Simulation summary

Q: What does WC give for rhombohedral LiO6SbSnTi (No. 146) (remark: doubtful: it includes the strain energy of another functional's geometry)?
A: The mixing energy relative to LiSbSn2O6 and LiSbTi2O6 in the R3 structure is 16.27 meV atom⁻¹.